osmium monosilicide (space group #221) by r²SCAN (remark: not checked against measurements) -> Si s contribution to the projected density of states at the Fermi level 23 %, Si p contribution to the projected density of states at the Fermi level 15 %, Si d-orbital share of the PDOS at EF 1 %, Os s contribution to the projected density of states at the Fermi level 3 %, Os p contribution to the projected density of states at the Fermi level 15 %, Os d-orbital share of the PDOS at EF 42 %
CaCu5-type SrCu5 (space group #191) by r²SCAN (remark: not checked against measurements) -> Sr s contribution to the projected density of states at the Fermi level 6 %, Sr p contribution to the projected density of states at the Fermi level 1 %, Sr d-orbital share of the PDOS at EF 10 %, Cu s contribution to the projected density of states at the Fermi level 36 %, Cu p contribution to the projected density of states at the Fermi level 23 %, Cu d-orbital share of the PDOS at EF 24 %
D022 Al3V (space group I4/mmm), D022 structure by r²SCAN (remark: not checked against measurements) -> Al p contribution to the projected density of states at the Fermi level 7 %, Al d-orbital share of the PDOS at EF 4 %, V d-orbital share of the PDOS at EF 89 %
ScCu2 (space group #139) by r²SCAN (remark: not checked against measurements) -> Sc s contribution to the projected density of states at the Fermi level 7 %, Sc p contribution to the projected density of states at the Fermi level 5 %, Sc d-orbital share of the PDOS at EF 48 %, Cu s contribution to the projected density of states at the Fermi level 7 %, Cu p contribution to the projected density of states at the Fermi level 23 %, Cu d-orbital share of the PDOS at EF 10 %